First-principles data

When the (110) surface of VNbO4 in C2/m (11.0 Å film) is calculated with PBEsol+DMFT, the maximum long-time d-shell magnetic moment in the paramagnetic phase is 1.945 μ_B and the largest instantaneous d-shell magnetic moment is 2.148 μ_B.
We ran PBEsol+DMFT on a thin (100)-oriented layer of Fe3Ir (~8 Å slab cut parallel to {0001} of the hexagonal parent structure, with Mn occupying the outermost Fe sites) and found that its maximum long-time d-shell magnetic moment in the paramagnetic phase is 2.415 μ_B and its largest instantaneous d-shell magnetic moment is 3.007 μ_B.
We ran PBEsol+DMFT on B1 CrN (remark: not the ground state) and found that its maximum long-time d-shell magnetic moment in the paramagnetic phase is 2.642 μ_B and its largest instantaneous d-shell magnetic moment is 2.898 μ_B.
When V6AuSi in Pm-3, no. 200 is calculated with PBEsol+DMFT, the maximum long-time d-shell magnetic moment in the paramagnetic phase is 0.419 μ_B and the largest instantaneous d-shell magnetic moment is 1.929 μ_B.
We ran PBEsol+DMFT on iron substituting for cobalt in YCo2SiP in I4mm, no. 107 (site fraction 1/10) and found that its maximum long-time d-shell magnetic moment in the paramagnetic phase is 0.260 μ_B and its largest instantaneous d-shell magnetic moment is 1.671 μ_B.
We ran PBEsol+DMFT on In substituting for V in B2 VRu in Pm-3m (12.5% In) and found that its maximum long-time d-shell magnetic moment in the paramagnetic phase is 0.560 μ_B and its largest instantaneous d-shell magnetic moment is 1.930 μ_B.
When the (110) surface plane of L10 CoNi (slab thickness = 5.1 Å) is calculated with PBEsol+DMFT, the maximum long-time d-shell magnetic moment in the paramagnetic phase is 1.687 μ_B and the largest instantaneous d-shell magnetic moment is 1.890 μ_B.
When a neutral vacant iron site in LiTl2FeF6 in Fm-3m, no. 225 (40 atoms/cell) is calculated with PBEsol+DMFT, the maximum long-time d-shell magnetic moment in the paramagnetic phase is 4.821 μ_B and the largest instantaneous d-shell magnetic moment is 4.838 μ_B.
We ran PBEsol+DMFT on the (110) surface plane of NiMoO4 in Cmcm, no. 63 (slab thickness = 4.7 Å) and found that its maximum long-time d-shell magnetic moment in the paramagnetic phase is 1.851 μ_B and its largest instantaneous d-shell magnetic moment is 1.897 μ_B.
When a neutral vacant iron site in BaMnFeAs2 in I-4m2, no. 119 (25 atoms/cell) is calculated with PBEsol+DMFT, the maximum long-time d-shell magnetic moment in the paramagnetic phase is 3.457 μ_B and the largest instantaneous d-shell magnetic moment is 3.642 μ_B.
We ran PBEsol+DMFT on Hf4PdGa in P4/mcc, no. 124 and found that its maximum long-time d-shell magnetic moment in the paramagnetic phase is 0.015 μ_B and its largest instantaneous d-shell magnetic moment is 0.828 μ_B.
We ran PBEsol+DMFT on CrIn2SbO8 in Cmmm, no. 65 and found that its maximum long-time d-shell magnetic moment in the paramagnetic phase is 1.124 μ_B and its largest instantaneous d-shell magnetic moment is 1.864 μ_B.
We ran PBEsol+DMFT on a neutral vacant iridium site (site 1 of 3) in Sc3Ir2Co in P-3m1, no. 164 (36 atoms/cell) and found that its maximum long-time d-shell magnetic moment in the paramagnetic phase is 0.295 μ_B and its largest instantaneous d-shell magnetic moment is 1.457 μ_B.
We ran PBEsol+DMFT on the (100) surface plane of LuFe2Si2 in I4/mmm, no. 139 (slab thickness = 3.9 Å) and found that its maximum long-time d-shell magnetic moment in the paramagnetic phase is 1.124 μ_B, its largest instantaneous d-shell magnetic moment is 1.990 μ_B and its quasiparticle mass renormalisation is 2.606.
When Li3RuO4 in P2/c is calculated with PBEsol+DMFT, the maximum long-time d-shell magnetic moment in the paramagnetic phase is 2.301 μ_B and the largest instantaneous d-shell magnetic moment is 2.624 μ_B.
We ran PBEsol+DMFT on a neutral O vacancy in CaCu3Sn4O12 in Im-3 (40-atom cell) and found that its maximum long-time d-shell magnetic moment in the paramagnetic phase is 0.868 μ_B and its largest instantaneous d-shell magnetic moment is 0.950 μ_B.
We ran PBEsol+DMFT on ZrTaNb9 in Cm, no. 8 and found that its maximum long-time d-shell magnetic moment in the paramagnetic phase is 0.178 μ_B, its largest instantaneous d-shell magnetic moment is 1.750 μ_B and its quasiparticle mass renormalisation is 1.105.
We ran PBEsol+DMFT on manganese substituting for iron in Fe2TlS2 in I4/mmm, no. 139 (site fraction 1/10) and found that its maximum long-time d-shell magnetic moment in the paramagnetic phase is 0.333 μ_B and its largest instantaneous d-shell magnetic moment is 2.084 μ_B.
When Ti4VGa5 in P4/mmm, no. 123 is calculated with PBEsol+DMFT, the maximum long-time d-shell magnetic moment in the paramagnetic phase is 0.306 μ_B, the largest instantaneous d-shell magnetic moment is 1.879 μ_B and the quasiparticle mass renormalisation is 1.304.
We ran PBEsol+DMFT on V substituting for S in GaS in R-3m (25% V) and found that its maximum long-time d-shell magnetic moment in the paramagnetic phase is 1.256 μ_B and its largest instantaneous d-shell magnetic moment is 2.284 μ_B.
When Fe substituting for Pd in PdIn in Pm-3m (25% Fe) is calculated with PBEsol+DMFT, the maximum long-time d-shell magnetic moment in the paramagnetic phase is 1.880 μ_B and the largest instantaneous d-shell magnetic moment is 2.312 μ_B.
We ran PBEsol+DMFT on the (010) surface of FeIr3Zn2 in Cmmm (12.7 Å film) and found that its maximum long-time d-shell magnetic moment in the paramagnetic phase is 2.655 μ_B and its largest instantaneous d-shell magnetic moment is 2.862 μ_B.
We ran PBEsol+DMFT on niobium substituting for germanium (site 2 of 2) in hexagonal FeGe in P6/mmm, no. 191 (site fraction 1/18) and found that its maximum long-time d-shell magnetic moment in the paramagnetic phase is 1.140 μ_B and its largest instantaneous d-shell magnetic moment is 1.964 μ_B.
We ran PBEsol+DMFT on HfFe2Al in P4/mmm, no. 123 and found that its maximum long-time d-shell magnetic moment in the paramagnetic phase is 0.443 μ_B and its largest instantaneous d-shell magnetic moment is 1.717 μ_B.